1. As2ScSbSe2Te4, nanosheet: GGA-PBE mean distance to the nearest neighbour 2.736 Å, height between the outermost atoms 7.191 Å, lattice constant a 4.023 Å, lattice constant b 7.313 Å, mean distance from the As site to its first shell of neighbours 2.801 Å